DFT results

La3ScO6 (lanthanum scandium oxide) [Amm2, no. 38], (010) face, thickness t = 14.0 Å / DFT-r2SCAN (remark: doubtful: the cell's symmetry or starting geometry may have kept it from a lower structure) / surface energy 1.56 J m⁻²
AgN2NaO4 [Fdd2, no. 43], (010) face, thickness t = 8.3 Å / BLYP (remark: doubtful: it includes the strain energy of another functional's geometry) / surface energy 0.20 J m⁻²
LuIrAl [P-62m], (10-10) surface, 12.0 Å film / DFT-HSE06 (remark: doubtful: it includes the strain energy of another functional's geometry) / surface energy 1.69 J m⁻²
Sc-Ir-Rh-Sn compound Sc3IrRh2Sn3 [P-62m, no. 189], (10-10) face, thickness t = 12.8 Å / DFT-PBEsol / surface energy 1.54 J m⁻²
Rh-Pd-Ga compound Rh4PdGa5 [P4/mmm, no. 123], (110) face, thickness t = 8.4 Å / DFT-PBEsol / surface energy 1.42 J m⁻²
BN2Sc [C2/m, no. 12], (001) face, thickness t = 14.6 Å / r2SCAN+rVV10 (remark: doubtful: it includes the strain energy of another functional's geometry) / surface energy 0.89 J m⁻²
Ta-Nb compound Ta8Nb3 [C2/m, no. 12], (110) face, thickness t = 8.9 Å / DFT-HSE06 (remark: doubtful: it includes the strain energy of another functional's geometry) / surface energy 2.70 J m⁻²
SrPt2GaAl [I-4m2], (100) surface, 10.5 Å film / DFT-PBEsol / surface energy 1.18 J m⁻²